* ErB2C2 in P4/mbm: PBE (remark: 4f levels left out) theoretical band gap E<sub>g</sub> 0.00 eV
* AgK<sub>3</sub>O<sub>2</sub> in R-3c: DD-r2SCANH with spin-orbit coupling theoretical band gap E<sub>g</sub> 5.03 eV
* Lu2WO5 in C2/m: r2SCAN theoretical E<sub>g</sub> (direct) 0.56 eV
* Tl2MoSe4 in Pnma: r2SCAN+rVV10 D<sub>calc</sub> 6.50 g/cm³, E<sub>compound</sub> − E<sub>competing</sub> phases 91 meV/atom, atomisation energy per atom 3.52 eV per atom
* half-Heusler SnPtSc: the RPA on formation and cohesion (on PBEsol's orbitals) (remark: from white Sn) E<sub>f</sub> (RPA) -1.06 eV per atom
* NaGeCl<sub>3</sub> in P2<sub>1</sub>3: HSE06 theoretical E<sub>g</sub> (direct) 4.68 eV
* Fe<sub>3</sub>As in Pm-3m: PBE net magnetization 1.94 Bohr magnetons per atom
* GaV in I4<sub>1</sub>/amd: r2SCAN D<sub>calc</sub> 7.23 g/cm³, E<sub>compound</sub> − E<sub>competing</sub> phases 99 meV/atom, atomisation energy per atom 3.96 eV per atom, total density of states (TDOS) at E<sub>F</sub> 0.66 per eV per atom
* VMnCsBr<sub>6</sub> in P3m1: r2SCAN+U+rVV10 ΔH<sub>f</sub> -1.33 eV per atom
* AgBaH<sub>3</sub> in Pm-3m: HSE06 mean atomic volume 14.0 Å3/atom
* CsCoBr3 in P63/mmc: PBE maximum local magnetic moment 2.43 μ_B, magnetic polarization J 0.00 T
* SnTlF<sub>3</sub> in R-3: HSE06 theoretical E<sub>g</sub> (direct) 4.19 eV
* Zn<sub>4</sub>Th in I4/mmm: PBE D<sub>calc</sub> 8.67 g/cm³, E<sub>compound</sub> − E<sub>competing</sub> phases -22 meV/atom, atomisation energy per atom 2.43 eV per atom, total density of states (TDOS) at E<sub>F</sub> 0.51 per eV per atom
* cotunnite-type SnCl2 in Pnma: optB86b-vdW net magnetization 0.00 Bohr magnetons per atom
* SbOSeCl<sub>7</sub> in P1: r2SCAN+D4 ΔH<sub>f</sub> -0.79 eV per atom
* PdEuTe in P6<sub>3</sub>/mmc: PBE maximum local magnetic moment 6.86 μ_B, magnetic polarization J 1.06 T, unsigned degree of spin polarisation at E<sub>F</sub> 98 %, energy by which FM order is favored over the best competing order 8 meV per magnetic atom